Calculations on the step H2* + F* → HF* + H* on Mo(110) with a preadsorbed F coverage of 7.1 nm⁻² (surface cell area 1.12 nm²) with harmonic transition-state theory on optB88-vdW//rev-vdW-DF2 (remark: the same calculation in rev-vdW-DF2 missed its lab check on clean surfaces' barriers; the layer rearranges into a higher form than its reference, and a lower one may exist; an adsorbed state may be short-lived) yield a log10 of the site-normalized backward rate constant in s⁻¹ at unit coverages, 300 °C of 10.5.